With r2SCAN meta-GGA, we obtain for tetragonal ScNi$_{4}$Ga$_{8}$ [I4/mmm] an imaginary dielectric function ε$_{2}$ (interband only) at 3 eV of 16 and an imaginary dielectric function ε$_{2}$ (interband only) at 5 eV of 13.